First-principles data

We ran r²SCAN+rVV10 on WS2 monolayer contacted by WSi2(110) and found that its unrelaxed work of separation is 0.618 J/m², its spacing is 2.859 Å, its work function of the contact is 4.336 eV and its change of vacuum level on adding the sheet is 0.028 eV.